First-principles data

Within TM, Zr2WSi2 (space group P4/mbm) (+0.8% equibiaxial strain in (001)) is found to have a D(E) averaged from about 0.2 eV below to about 0.2 eV above EF of 0.318 states/eV per atom, an E_strain of 2.347 meV atom⁻¹ and an average in-plane stress (tensile positive) of 2.815 GPa.
RbVS2O8 (space group C2/m) was studied in PBEsol, where its D(E) averaged from about 0.4 eV below to about 0.4 eV above EF equals 0.273 states/eV per atom, its spin polarization around the Fermi energy equals 100 % and its highest spin magnetic moment among all atomic sites equals 1.849 Bohr magnetons.
Within optB88-vdW, Ca4H6BrCl (space group C2/m) (under uniaxial strain of +1.5% in the [010] direction) is found to have a computed smallest direct gap of 1.983 eV.
Pt7Li3 (space group C2/m) was studied in PBEsol, where its D(E) averaged from about 0.2 eV below to about 0.2 eV above EF equals 0.625 states/eV per atom.
Y4SeS4 (space group C2/m) was studied in PBEsol, where its E_form equals -2.1 eV per atom.
Mo2CAs (space group Pmm2) was studied in PBEsol+DMFT, where its maximum dynamically screened moment of a d shell in the paramagnetic state equals 0.174 Bohr magnetons, its max. d-shell μ_inst equals 1.761 Bohr magnetons and its mass enhancement factor equals 1.133.
Within MACE-MPA-0 (machine-learned potential), Ta5Mn4Co (space group P4/mmm) is found to have a bulk modulus K of 237 GPa.
Within PBEsol, InGa2NAsP (space group Pm) is found to have a volume per atom of 19 Å³ per atom.
Within r2SCAN, ordered Sn0.5Si3.5C (space group Cm) is found to have an E_form of 0.2 eV per atom.
Within r2SCAN, tetragonal double perovskite Sr2ZnWO6 is found to have an a of 5.587 Å, a unit-cell parameter c of 8.053 Å, a calculated density of 6.877 g/cm³ and a ⟨dNN⟩ of 2.075 Å.
Within r2SCAN, Na4ZnSb2 (space group R-3m) is found to have an E_form of -0.5 eV per atom.
C27H22N2O (space group P-1) was studied in DD-r²SCANH, where its computed electronic band gap equals 3.5 eV.
Within SevenNet-0 (machine-learned potential), Mo12IrPt3 (space group Fm-3) is found to have a G_Hill of 62.51 GPa, an isotropic Young's modulus in the Voigt–Reuss–Hill (VRH) scheme of 174.4 GPa, a stiffness matrix element C11 of 482.9 GPa, a stiffness matrix element C12 of 174.9 GPa, a stiffness matrix element C44 of 30.61 GPa and a νH of 0.395.
RbPbI3 (space group R-3c) was studied in PBEsol, where its E_form equals -1.1 eV per atom.
Within r2SCAN, CaNb2S6 (space group C2/m) (uniaxial [100] strain of -3%, laterally clamped) is found to have a computed smallest direct gap of 1.249 eV.
Within r2SCAN, Pb2SnMgTe4 (space group R-3m) is found to have an E_form of -0.6 eV per atom.
CaZn2O3 (space group Immm) was studied in LDA, where its reciprocal of the direction-averaged inverse hole effective mass equals 1.091 m_0, its G_Hill equals 65.31 GPa, its isotropic Young's modulus in the Voigt–Reuss–Hill (VRH) scheme equals 172.0 GPa, its νH equals 0.316 and its longitudinal wave speed cL in a polycrystal equals 6.641 km/s.
Cu2MnI4 (space group Fmm2) was studied in MACE-MPA-0+D3(BJ) (machine-learned potential), where its bulk modulus K equals 23 GPa.
Within PET-OMat-S (machine-learned potential), FeCu2Au (space group R-3m) is found to have an E_form of 0.1 eV per atom.
Within HSE06, TiSnS2Se2 (space group C2/m) (+0.8% equibiaxial strain in (100)) is found to have a computed electronic band gap of 0.0 eV.
InAl3As2P2 (space group P3m1) (under uniaxial strain of -0.5% in the [11-20] direction) was studied in OFR2, where its volume per atom equals 23 Å³ per atom.
InB2As3 (space group P63/m) was studied in r²SCAN+rVV10, where its calculated density equals 4.727 g/cm³, its ⟨dNN⟩ equals 2.056 Å, its a equals 6.377 Å, its unit-cell parameter c equals 7.206 Å and its avg. NN distance at the As site (2 neighbors) equals 1.971 Å.
Nb4CdC2As (space group P-6m2) was studied in PET-OMAD-S (machine-learned potential), where its min. optical phonon freq. at Γ (imag. as negative) equals 63.89 cm-1.
Within rVV10, HfNbSeTe3 (space group Pm) is found to have a volume per atom of 28 Å³ per atom.
Within r2SCAN, Ni5Cu2Sn (space group I4/mmm) (remark: doubtful: it includes the strain energy of another functional's geometry) is found to have an E_form of 0.0 eV per atom.
In2Sc3GaN6 (space group Pm) was studied in PET-OMAD-S (machine-learned potential) (remark: without LO-TO splitting), where its ω_max(Γ) equals 626 cm-1.
La2CrRu3P4 (space group P-4m2) was studied in WC, where its volume per atom equals 17 Å³ per atom.
In2BiAs (space group P-4m2) (cell parameters taken from In2BiSb) was studied in LDA, where its bulk modulus K equals 29 GPa.
Within HSE06+D3(BJ), C8H4Cl2N2 (space group C2/c) (at 1 GPa) is found to have a computed smallest direct gap of 3.440 eV and a reciprocal of the direction-averaged inverse hole effective mass of 1.573 m_0.
Within r2SCAN, In6AlAs6P (space group R3m) is found to have a volume per atom of 27 Å³ per atom.
Within SevenNet-l3i5 (machine-learned potential), YHfTaO6 (space group P-31c) (remark: without LO-TO splitting) is found to have an ω_max(Γ) of 714 cm-1.
Within LDA, TiCoCuAl (space group F-43m) is found to have a D(E) averaged from about 0.2 eV below to about 0.2 eV above EF of 0.862 states/eV per atom and an avg. Fermi velocity vF of 2.523 10⁵ m/s.